DFT results

La3TmCu28O48 (Fm-3, #202) / r2SCAN+U / elastic shear modulus: 97 GPa / elastic modulus: 251 GPa
diniobium carbide (Nb2C) (P-3m1, #164) / DFT-r2SCAN / elastic shear modulus: 96 GPa / elastic modulus: 252 GPa
BaSr2PbF8 (I4/mmm, #139) / DFT-r2SCAN / elastic shear modulus: 30 GPa / elastic modulus: 78 GPa
strontium hexafluorosilicate (SrSiF6) (R-3m, #166) / r2SCAN+U / elastic shear modulus: 32 GPa / elastic modulus: 83 GPa
ZrTa3C4 (R-3m, #166) / DFT-r2SCAN / elastic shear modulus: 221 GPa / elastic modulus: 535 GPa
La(CN2)F (Cmcm, #63) / r2SCAN+rVV10 / elastic shear modulus: 44 GPa / elastic modulus: 116 GPa
LiYI4 (P2/m) / DFT-r2SCAN / elastic shear modulus: 5 GPa / elastic modulus: 13 GPa
Ag2HgSnTe4 (I-4, #82) / r2SCAN+rVV10 / elastic shear modulus: 13 GPa / elastic modulus: 35 GPa